Crystal, Symmetry, Functional, Formation energy from the elements [eV per atom]
Cl6 Fe1 Mn2, "Pbcn, orthorhombic", r2SCAN+U, -1.5
I1 Na1 O2 Tl4, "C2/c, monoclinic", r2SCAN+rVV10, -0.8